Simulation summary

compound	symmetry	functional	result
tetragonal PtCu$_5$Au$_2$	I4/mmm	r2SCAN	average Bader volume of Pt 18.2 Å³; average Bader volume of Cu 11.1 Å³; average Bader volume of Au 17.4 Å³
monoclinic K$_5$LiGe$_2$O$_7$	P2$_1$/c	r2SCAN+SOC	r²SCAN energy gap with spin-orbit interaction 3.96 eV